[r²SCAN+SOC] CaAl2C2 [P-3m1], holes (remark: The undoped crystal's own electrons and holes change the coefficient by 10 μV/K or more up to 10¹⁸ per cm³ at 900 K, and the second set's often at heavier doping and lower temperature too. Those values hang on the gap, and on giving electrons and holes the same relaxation time. r2SCAN usually makes a gap too narrow. HSE06 gives these bands a gap of 1.59 eV): Seebeck coefficient S at T = 300 K and doping concentration 1e+18 cm⁻³ = 568 uV/K, Seebeck coefficient S at T = 300 K and doping concentration 1e+19 cm⁻³ = 372 uV/K, Seebeck coefficient S at T = 300 K and doping concentration 1e+20 cm⁻³ = 192 uV/K, Seebeck coefficient S at T = 300 K and doping concentration 1e+21 cm⁻³ = 78 uV/K
[HSE06+SOC] AgScTe2 [P-3m1], positive charge carriers (holes): Seebeck coefficient S at T = 300 K and doping concentration 1e+18 cm⁻³ = 298 uV/K, Seebeck coefficient S at T = 300 K and doping concentration 1e+19 cm⁻³ = 126 uV/K, Seebeck coefficient S at T = 300 K and doping concentration 1e+20 cm⁻³ = 36 uV/K
[r²SCAN+SOC] Cd2Zn2Te3Se [C2], n-type conduction: Seebeck coefficient S at T = 300 K and doping concentration 1e+18 cm⁻³ = -209 uV/K, Seebeck coefficient S at T = 300 K and doping concentration 1e+19 cm⁻³ = -70 uV/K
[r²SCAN+SOC] TeSe2 [R-3m], electrons (remark: The undoped crystal's own electrons and holes change the coefficient by 10 μV/K or more up to 10¹⁸ per cm³ at 300 K, up to 10¹⁹ at 600 K and up to 10¹⁹ at 900 K, and the second set's often at heavier doping and lower temperature too. Those values hang on the gap, and on giving electrons and holes the same relaxation time. r2SCAN usually makes a gap too narrow. HSE06 gives these bands a gap of 0.25 eV): Seebeck coefficient S at T = 300 K and doping concentration 1e+18 cm⁻³ = -154 uV/K, Seebeck coefficient S at T = 300 K and doping concentration 1e+19 cm⁻³ = -74 uV/K, Seebeck coefficient S at T = 300 K and doping concentration 1e+20 cm⁻³ = -44 uV/K
[r²SCAN+SOC] SrZnO2 [P3121], positive charge carriers (holes): Seebeck coefficient S at T = 300 K and doping concentration 1e+18 cm⁻³ = 725 uV/K, Seebeck coefficient S at T = 300 K and doping concentration 1e+19 cm⁻³ = 528 uV/K, Seebeck coefficient S at T = 300 K and doping concentration 1e+20 cm⁻³ = 334 uV/K, Seebeck coefficient S at T = 300 K and doping concentration 1e+21 cm⁻³ = 162 uV/K
[HSE] SmMgIn [P-62m], n-type conduction: Seebeck coefficient S at T = 300 K and doping concentration 1e+18 cm⁻³ = -11 uV/K, Seebeck coefficient S at T = 300 K and doping concentration 1e+19 cm⁻³ = -11 uV/K, Seebeck coefficient S at T = 300 K and doping concentration 1e+20 cm⁻³ = -10 uV/K, Seebeck coefficient S at T = 300 K and doping concentration 1e+21 cm⁻³ = -15 uV/K
[HSE06+SOC] TiO2-B, positive charge carriers (holes) (remark: The holes are so heavy that they may hop rather than move in bands, which the calculation assumes): Seebeck coefficient S at T = 300 K and doping concentration 1e+18 cm⁻³ = 756 uV/K, Seebeck coefficient S at T = 300 K and doping concentration 1e+19 cm⁻³ = 558 uV/K, Seebeck coefficient S at T = 300 K and doping concentration 1e+20 cm⁻³ = 361 uV/K, Seebeck coefficient S at T = 300 K and doping concentration 1e+21 cm⁻³ = 179 uV/K
[r²SCAN+SOC] Mg2TiTa2N6 [C2/m], n-type conduction (remark: The undoped crystal's own electrons and holes change the coefficient by 10 μV/K or more up to 10¹⁸ per cm³ at 900 K, and the second set's often at heavier doping and lower temperature too. Those values hang on the gap, and on giving electrons and holes the same relaxation time. r2SCAN usually makes a gap too narrow. HSE06 gives these bands a gap of 1.65 eV): Seebeck coefficient S at T = 300 K and doping concentration 1e+18 cm⁻³ = -452 uV/K, Seebeck coefficient S at T = 300 K and doping concentration 1e+19 cm⁻³ = -261 uV/K, Seebeck coefficient S at T = 300 K and doping concentration 1e+20 cm⁻³ = -126 uV/K, Seebeck coefficient S at T = 300 K and doping concentration 1e+21 cm⁻³ = -50 uV/K